Calculated properties

At the RPBE//rev-vdW-DF2 level, the reaction Ti(CH3)Cl2* → Ti(CH3)Cl* + Cl* on N/Ti-terminated TiN(100) (remark: this method puts whole depositions too far uphill) shows a ΔEr (each adsorbed species calculated separately) of 0.58 eV. At the ωB97X-V level, the transition state of the gas-phase oxygen transfer Co(CH₂CHCH₂)(CO)₂ + N₂O → CoO(CH₂CHCH₂)(CO)₂ + N₂ (S = 0 pathway) (remark: spin-contaminated) shows a length of the breaking N–O bond of 1.59 angstrom, a MBO(N–O) for the breaking bond of 0.68, a forming Co–O bond length of 2.02 angstrom and a Mayer bond order of the forming Co-O bond of 0.60. At the ωB97M-V/C-PCM//B3LYP-D4 level, the aqueous cleavage of the Ge-O bond of GeH(GeH3)2-OH (a cluster model of germanium) by acid hydrolysis with H3O⁺ (3 additional explicit water molecules, 1 M etchant, associative mechanism) (remark: this method missed its lab check; the change with temperature is unreliable; rough, as its top isn't a saddle) shows a log10(k_Eyring/s⁻¹) per bond at 80 °C with 1 mol/L etchant of 4.3 and a log10(k_Eyring/s⁻¹) per bond at 160 °C with 1 mol/L etchant of 4.2. According to DD-PBE0 on HSE06 geometries, Si-site Ni in zinc-blende Si₀.₅Ge₀.₅ (an ordered alloy, charge +1, spin 1/2, about C3v symmetry, nucleus: Ni with 4 Ge at 2.31 to 2.35 Å, part of the defect and with the most spin) (remark: transition-metal guests' couplings missed their lab check; sensitive to the k-mesh; much of the isotropic part may be the PAW potential's error; rough, as it's sensitive to the k-mesh; the orbital term is left out, and may be large) has a ⁶¹Ni isotropic hyperfine coupling constant a_iso of 13.7 MHz. At the PBEsol + Landauer transport level, B at the Σ11 (332)[1-10] symmetric tilt grain boundary in bcc W (interstitial, 4.25 solute atoms per nm²) (remark: the same calculation in r2SCAN missed its lab check on pure metals' clean boundaries; the functionals differ widely on the added resistance; may not be converged) shows a change in specific resistance relative to the clean grain boundary of 0.11 fΩ m², a specific resistance of 1.65 fΩ m², an average reflection probability R of 60.3 % and a G/A (Landauer) of 0.3664 ×10¹⁵ S/m². At the PBE0-D3(BJ)//ωB97X-D3(BJ) level, the gas-phase dissociative electron attachment e⁻ + MoCl3(NCMe)2 → MoCl3(NCMe)⁻ (rearranged) + MeCN (NCMe: acetonitrile) (remark: not checked against measurements) shows a thermodynamic threshold energy at 0 K of -1.44 eV. At the DD-r2SCAN level, Hf-site Co in zircon-type hafnium(IV) silicate (lowest-energy structure taken separately for each charge) (remark: the supercell may bias an open shell's anisotropy; not checked against measurements) shows a slope of the defect formation energy versus biaxial strain in the (001) plane (tensile positive) for charge state 0 of 127 meV/%, a strain sensitivity of the defect formation energy under [100] uniaxial tensile stress, signed minimum over orientations (q = 0) of 30 meV/% and a strain derivative of the defect formation energy for uniaxial stress along [100] (tensile strain positive), charge state 0, maximum over defect orientations of 90 meV/%. At the r2SCAN+rVV10 level, one Fe atom on free-standing monolayer 1H-WSe2 with O in place of one Se of the upper face (at the transition state for passing through) shows a height relative to the layer mid-plane (negative below) of -0.01 angstrom, a q_Bader(Fe) of 0.44 e, a Hirshfeld magnetic moment of Fe of 1.84 μB, a total magnetization of 2 μB, a distance of closest approach between Fe and O atoms of 2.14 angstrom and a distance of closest approach between Fe and W atoms of 2.27 angstrom. At the r2SCAN meta-GGA level, Y-site Ca neighboring an O vacancy in cubic yttrium sesquioxide (charge state +1, at the Y site with 6 O neighbors at 2.28 Å) shows a Bader charge of one O atom 3.6 Å from the defect center of -1.48 e, a Bader charge of one O atom 3.7 Å from the defect center of -1.47 e, a Bader charge of one O atom 3.8 Å from the defect center of -1.47 e, a mean Bader charge on 2 Y atoms at 4.4 Å from the defect centre of 2.20 e, a Bader charge of one O atom 4.4 Å from the defect center of -1.44 e and a Bader charge of one O atom 5.0 Å from the defect center of -1.45 e. At the r2SCAN with HSE06 band edges level, a B interstitial in ordered inverse spinel dizinc stannate in P4₁22 (atoms exchanged with reservoirs of the pure elements) (remark: a lower state may be missing; not checked against measurements) shows an energy of defect formation with the Fermi level at the gap centre of -2.60 eV and an equilibrium charge state for a mid-gap Fermi level of 3 e. At the r2SCAN on r2SCAN+rVV10 geometries level, a Si atom (bonded to N and 3 C; Si-N 1.75 Å, Si-C 1.86 to 1.88 Å) of intact adsorbed SiMe3(NHSiMe3) on clean monoclinic HfO₂(001) surface (coverage = 0.95/nm2) (remark: the surface is metastable, as it has a lower form; at best metastable, as a reacted form is lower; a bond of the surface opens) shows a ground-state QTAIM charge of Si of 2.87 e, an atoms-in-molecules (AIM) charge on Si with the core vacancy present and its charge counted of 2.15 e and a change in adsorbate Bader electron population from the ground state to the core-hole state (overestimates electron transfer) of 0.11. At the r2SCAN+rVV10 level, a C atom (in C5H2F6O2; bonded to H and 2 C) of reacted hexafluoroacetylacetone (enol) (inserted into a surface Si-Si bond) on Si(100)-(2×1) with every dimer capped by one NH₂ and one H, the NH₂ groups aligned on one side of the row (coverage = 0.85/nm2) (remark: other products may be lower) shows a carbon–hydrogen bond length of 1.08 angstrom, a lower end of the C–C bond-length range of 1.34 angstrom, a longest C–C bond length of 1.51 angstrom and a height above the topmost non-hydrogen atom of the adsorbate-free surface of 0.8 angstrom.